* Hf_Si defect near the orthorhombic Hf₀.₅Zr₀.₅O₂(100)/amorphous SiO₂ interface, 1.0 Å into the amorphous SiO2 from interface 2, at a site bonded to 5 O: HISS (remark: one site in one model; a metastable level in HSE06; the same calculation in HSE06 missed its lab check) position of the +1/0 level above the valence-band top of orthorhombic Hf₀.₅Zr₀.₅O₂ 1.90 eV
* aqueous protolytic equilibrium [Sc(C₂HO₄)(H₂O)₅]²⁺ ⇄ [Sc(C₂O₄)(H₂O)₅]⁺ + H⁺, ligand, in any protonation state: oxalate: r²SCAN-D4/SMD//B3LYP-D4 with no outer waters and a literature proton hydration energy (remark: the same calculation in ωB97M-V/SMD missed its lab check; the method's mean absolute error on like measurements is 4.0 log units) acid dissociation constant (pKa) at 25 °C -4.9
* one adsorbed Ge atom on an Al(111) substrate: transition-state theory on r²SCAN+rVV10 (remark: this method missed its lab check on barriers; the prefactor is assumed, and may be tenfold off; only a scale, as the barrier is under 3 kT) jump rate per path along the easiest diffusion direction at 25 °C 8.2e+11 s⁻¹, jump rate per path along the easiest diffusion direction at 100 °C 1.5e+12 s⁻¹, jump rate per path along the easiest diffusion direction at 250 °C 3.4e+12 s⁻¹, jump rate per path along the easiest diffusion direction at 400 °C 5.7e+12 s⁻¹
* the gas-phase reaction HfCl(OMe)3 → Hf(OMe)3 + Cl: a collision-limit estimate on CCSD(T)//PBE0-D3(BJ) (remark: not checked against measurements) log10 of an upper bound on the high-pressure rate constant in s⁻¹ at 200 °C -39.2, log10 of an upper bound on the high-pressure rate constant in s⁻¹ at 300 °C -29.2, log10 of an upper bound on the high-pressure rate constant in s⁻¹ at 400 °C -22.2
* individual Au adatom on Pt(111) at +1.5% (tensile) in-plane biaxial strain: RPBE (remark: the same calculation in r2SCAN+rVV10 missed its lab check on metal adatoms; the program warned about an electronic state) atomic adsorption energy with respect to the isolated atom (negative means binding) -2.425 eV
* organosilicate glass (SiCOH) with CH3/Si = 1 (Si₂₂C₂₂O₃₃H₆₆ model), reaction Si-O + H2S → Si-SH + H-O of one molecule with one Si-O bond, at one 1.62 Å bond picked as typical, with the attacked Si bonded to 3 O and 1 C, and the leaving O to 2 Si at an angle of 148° to the bond: r²SCAN on r²SCAN+rVV10 geometries (remark: not checked against measurements; the glass is a bond-switching model) pre-reaction complex (PRC) formation energy from the free gas molecule and the empty glass host -0.15 eV
* surface obtained from clean α-Al₂O₃(0001) by exchanging 5.1 O/nm² for 2 Cl apiece, reaction O(surface) + 2 HCl(g) → 2 Cl(surface) + H2O(g), 1.37 nm² cell: r²SCAN+rVV10 (remark: not checked against measurements; a rebuilt layer, which a real surface needn't reach) interval-averaged reaction energy (coverage from 2.9/nm² to the current coverage) 0.16 eV
* gas-phase protolytic ligand exchange between ScBr₃ and (CH₃)₃CNH₂ forming Sc((CH₃)₃CNH)Br₂ and HBr: ωB97X-D3(BJ) internuclear separation of the reacting Sc–Br bond in the first reactant 2.41 angstrom, Mayer's bond order for the reacting scandium-bromine bond in the first-listed reactant 1.12, Sc partial charge in the first reactant (Hirshfeld scheme) 0.59 e, bond distance d(H–N) (reactant 2, reacting bond) 1.02 angstrom, Mayer bond order of the reacting H-N bond in the second reactant 0.99
* amorphous GeSe2, reaction Se-Se + H2S → Se-SH + H-Se of one molecule with one Se-Se bond, at one 2.36 Å bond picked as typical, with the attacked Se bonded to 1 Se and 1 Ge, and the leaving Se to 1 Ge and 1 Se at an angle of 98° to the bond: r²SCAN+rVV10 (remark: barely checked against measurements; a learned potential made the glass; other bonds change too; probably about 0.2 eV too low, to judge by coupled cluster on molecules; the highest of 2 saddles) E(TS) − E(free molecule) − E(empty glass) 1.69 eV, activation energy relative to the molecule's lowest-energy state next to the bond 1.93 eV
* cubic AlNi (space group Pm3̄m), Mg randomly substituted for Al, 6.1 per 100 lattice sites, or 12% of the Al sites, atoms at rest, averaged over directions: LDA + Kubo-Greenwood on PBEsol geometries residual (zero-temperature) resistivity 3.9 μΩ·cm, specific residual resistivity of the defects ρ0/c 0.64 μΩ cm per % of sites
* 4H-SiC (space group P63mc), As on Si's site next to Sc on Si's site, on the hexagonal site of Si and the quasi-cubic site of Si, net spin 1 μB at charge +1 and 0 μB at charge 0: HISS mass-weighted atomic displacement between the relaxed +1 and 0 charge states 1.09 amu^½ Å, maximum displacement of any atom between the q = +1 and q = 0 geometries 0.13 angstrom
* amorphous Ga-Zn-O with Ga:Zn = 1:5, O atom (neighbours Ga at 1.80 Å (which has 4 O), Ga at 1.83 Å (4 O), Zn at 2.14 Å (3 O); 3.13 Å from the defect) at interstitial H (charge -1; as H on metal; nearest metals Zn at 1.6 Å, Zn at 1.8 Å, Zn at 3.1 Å, Zn at 3.2 Å and Ga at 3.3 Å): HSE06 on r²SCAN geometries (remark: such values missed their lab check; a learned potential made the glass; usually not the lowest form at this charge) C_Q (e²qQ/h) of ¹⁷O -4.82 MHz, EFG tensor asymmetry 0.64
* gaseous CoHF2, name: difluorohydridocobalt: binary-encounter-Bethe (BEB) theory on G0W0 levels//ωB97X-D3(BJ) (remark: not checked against measurements) electron-impact total ionization cross section (TICS) at 12 eV 0.00712 Å², electron-impact total ionization cross section (TICS) at 15 eV 0.186 Å², electron-impact total ionization cross section (TICS) at 20 eV 1.28 Å², electron-impact total ionization cross section (TICS) at 30 eV 3.07 Å², electron-impact total ionization cross section (TICS) at 50 eV 4.95 Å², electron-impact total ionization cross section (TICS) at 70 eV 5.77 Å²
* tetragonal ZrSiO₄ (space group I4₁/amd), N-La pair (NO–LaZr), charge 0, spin 1, about Cs symmetry, nucleus: Zr with 7 O at 2.05 to 2.30 Å and 1 N at 2.29 Å, 2.29 Å from the atom with the most spin: DD-PBE0 on HSE06 geometries (remark: the ground state is unsure; the isotropic part lacks core polarization) Zr-91 spin-dipolar hyperfine constant A_dip (A∥ = A_iso + 2A_dip) 0.59 MHz
* Cu (space group Fm-3m), Mn-Cl pair (Mn on Cu's site and Cl on Cu's site), 108-site supercell, 2.45 Å apart, on lattice sites 2.53 Å apart, sharing 4 host neighbours: DFT-r2SCAN change in total relaxation volume on association of the two defects 0.2 Å³, maximum displacement d_max of the host atoms 0.14 angstrom, QTAIM atomic charge q(Mn) 0.77 e, shortest Mn-Cu interatomic distance 2.53 angstrom, Mn off-site displacement 0.03 angstrom, QTAIM atomic charge q(Cl) -0.64 e
* amorphous InGaZnO4 with 6.9 OH per nm², W atom (in C8H19N2OW; bonded to 2 N and O, and to 2 O of the surface) of the adsorbed product of the step O-W(NtBu)2(NMe2)* + H2O → O-W(NtBu)2(OH)* + HNMe2 (earlier: W(NtBu)2(NMe2)2 binds at O-H and loses NMe2 as HNMe2), coverage 0.86 per nm²: HSE06 ΔSCF on r²SCAN+rVV10 geometries (remark: its lab check passed, but had no case like this; one small patch, and a learned potential made the glass; the surface is metastable, as it has a lower form; its calibration, in a metal, may not carry over; the product may have lower forms; less sure for a transition metal in a compound) W 4f7/2 core-level binding energy (CLBE, from the surface's pre-adsorption vacuum level, aligned to one measured peak) 39.24 eV
* hexagonal MoSi₂ (space group P6₂22), C40 structure, in tension along [10-10], other stresses relaxed: DFT-r2SCAN (remark: treated as a metal, though r2SCAN gives it a small gap) strain perpendicular to both the pulling direction and [1̄21̄0] at 1% axial extension -0.3 %, strain perpendicular to both the pulling direction and [1̄21̄0] at 2.5% axial extension -0.6 %, strain perpendicular to both the pulling direction and [1̄21̄0] at 5% axial extension -1.2 %, strain perpendicular to both the pulling direction and [1̄21̄0] at 7.5% axial extension -1.8 %, strain perpendicular to both the pulling direction and [1̄21̄0] at 10% axial extension -2.4 %, strain perpendicular to both the pulling direction and [1̄21̄0] at 12.5% axial extension -2.9 %
* adsorbed 4-atom Mo cluster on hydroxylated monoclinic-phase HfO₂(1̄11) carrying 2.3 terminal and 2.3 bridging OH per nm², lowest form found, unreacted with the surface: r²SCAN+rVV10 (remark: this method missed its lab check; the intact adatom is only metastable; rests on an intact structure that is metastable against reacting with the surface) average adatom–adatom binding energy per atom of the cluster, isolated-adatom reference (positive = attractive) 1.90 eV
* orthorhombic HfSi₂ (space group Cmcm), C49 structure, axes c < a < b, in shear on (100) along [001], other stresses relaxed: DFT-r2SCAN normal strain εn across the shear plane at γ = 1.4% 0.0 %, normal strain εn across the shear plane at γ = 3.5% 0.2 %, normal strain εn across the shear plane at γ = 7% 0.7 %, normal strain εn across the shear plane at γ = 10.5% 1.4 %
* amorphous In-Ga-Zn-O (In:Ga:Zn = 1:4:1), O atom (bonded to 1 In, 1 Ga and 1 Zn; 2.58 Å from the defect) at interstitial H (charge -1; as H on metal; nearest metals Ga at 1.6 Å, Zn at 2.7 Å, Ga at 3.1 Å, Ga at 3.2 Å and Zn at 3.3 Å): DFT-r2SCAN (remark: such values missed their lab check; a learned potential made the glass; usually not the lowest form at this charge) C_Q (e²qQ/h) of ¹⁷O 5.93 MHz, EFG tensor asymmetry 0.25
* Ge at the coincidence interface of Cu(111) with two sheets of graphene, one solute atom per 0.66 nm², matched at 12:13 surface cells, rotated by 16.1°, graphene strained by -1.5% and -1.5%: rev-vdW-DF2 (remark: the same calculation in r2SCAN missed its lab check; an idealized interface, with no sites tried inside the graphene) change in Griffith work of interfacial separation per solute atom (Rice-Wang, negative if embrittling), solute on the copper fracture surface -0.06 eV
* amorphous In-Ga-Zn oxide (In:Ga:Zn = 4:1:1), Ga atom (bonded to 4 O at 1.84 to 1.88 Å), defect-free, quenched sample 7: r²SCAN with semicore states (remark: such values missed their lab check; a learned potential made the glass) NQCC C_Q for Ga-71 13.0 MHz
* atomic Cl on mixed-terminated (Al/Co) CoAl(110) precovered with 14.3 Al/nm², 0.91 nm² cell: r²SCAN+rVV10//rev-vdW-DF2 (remark: the same calculation in rev-vdW-DF2 missed its lab check on clean surfaces; the slab's lower magnetic state isn't used) E_ads (negative if bound) -4.30 eV, shift in adsorption energy vs. the clean surface (positive if weaker) -0.31 eV
* tetragonal TiSrO₃ (space group I4/mcm), H-vacancy pair (Hᵢ–V_O), charge +1, Cs but nearly C2v symmetry, local vibrational mode: the 2nd highest of 3, a bend or wag of H across its bonds to Ti and Ti: HSE06 at r²SCAN's lattice (remark: the perfect host has unstable modes in r2SCAN; the H fills the vacancy; may lie within the host's longitudinal optical band) vibrational wavenumber in the harmonic approximation using a cell with 70 sites and a single k point 862 cm-1
* BAs (space group F-43m), Y on B's site at the coherent twin boundary on (111), a rotation twin, charge 0, relative to its site in the bulk: PBEsol on rescaled r²SCAN geometries (VASP) (remark: not checked against measurements) E_site (hexagonal stacking, 1.1 Å from the fault midplane toward the anion face) 0.048 eV, segregation energy in a cubic-stacked layer 1.7 Å from the fault centre towards the cation face -0.200 eV
* hydrogen-terminated silicon (110) with one Si-H bond per top-layer atom, etch step (*Si)(*SiH)2Si(OCH3) + HF(g) → (*Si)(*SiH)SiF(OCH3) + *SiH2 (HF breaking the Si-Si chain bond), 1.25 nm² cell: HSE06-D3(BJ)//r²SCAN+rVV10 (remark: not checked against measurements) pre-reaction adsorption energy (negative = favorable) -0.32 eV, relative energy of the product (separated reactants = 0) -0.11 eV
* bare Ag(111) following oxygen adsorption, 20.8 × 10¹⁴ cm⁻² O added, 0.86 nm² cell: r²SCAN+rVV10 (remark: a rebuilt layer, which a real surface needn't reach; the slab may be too thin) number of back bonds broken in the simulation cell 55
* Hf-site Zn in amorphous Hf₄₁Si₁₁N₄₈, mean over sites: RPBE on r²SCAN geometries (remark: not checked against measurements; a learned potential made the glass) E_f of the substitutional defect relative to bulk Zn and bulk Hf 2.64 eV
* bare W(100), one impact of a neutral 25 eV He atom, incident along the normal, on a line that passes 1.81 Å from W at the top and 1.89 Å from W at the top, slab at 0 K, depths below the host's highest atom, negative above it: r²SCAN molecular dynamics (remark: the total energy wasn't well conserved; one trajectory, not a mean) kinetic energy of the substrate at t = 169.1 fs 9.06 eV, kinetic energy of the substrate at t = 214.8 fs 6.77 eV, kinetic energy of the substrate at t = 508.8 fs 4.23 eV
* amorphous SiO2 with 4.1 OH per nm², loss peak (mostly the bend of OH bonded to Hf and Si) in the infrared difference spectrum (after less before, reacting groups only, field normal to the surface, 20 cm-1 line width) of the step O-H* + O-Hf(OH)3* → (O)2Hf(OH)2* + H2O (earlier: HfCl4 binds at O-H and loses Cl as HCl, then H2O replaces the grafted group's Cl with OH, releasing HCl (three times)), 1.5 nm² cell: r²SCAN+rVV10 (remark: such values missed their lab check in r2SCAN+rVV10; one small patch, and a learned potential made the glass; the product may have lower forms) harmonic normal-mode frequency 1174 cm-1
* MgO (space group Fm-3m), Cu on Mg's site, net spin 2 μB at charge +1 and 1 μB at charge 0: DFT-r2SCAN (remark: such values missed their lab check) structural relaxation energy of the q = +1 state from the atomic positions of the q = 0 state 1.01 eV, Huang–Rhys factor S for relaxation in charge state +1 from the geometry of charge state 0 15, effective phonon frequency ħΩ for charge state +1 in the +1/0 configuration coordinate diagram 60 meV, structural relaxation energy of the q = 0 state from the atomic positions of the q = +1 state 1.15 eV, Huang–Rhys factor S for relaxation in charge state 0 from the geometry of charge state +1 16, effective phonon frequency ħΩ for charge state 0 in the +1/0 configuration coordinate diagram 64 meV
* OOH* on CH₂CHCH₂-precovered Ir(111), 2.9 CH₂CHCH₂ nm⁻², 1.03 nm² cell: RPBE//rev-vdW-DF2 (remark: the same calculation in rev-vdW-DF2 missed its lab check on clean surfaces; an adsorbed state may be short-lived) energy of formation from H₂O(g) and H₂(g) 4.04 eV